First-principles data

AcSCl (space group Pnma), (100) surface / r2SCAN+rVV10 / surface energy 0.63 J/m2